Formula, Symmetry, Case, Method, Average DOS within approximately ±0.4 eV of the Fermi level [states/eV per atom]
VMoC, Pca21, -, HSE06, 0.423
SrAg6Zn6, C2/m, "neutral Ag interstitial, 26-atom cell", HISS, 0.248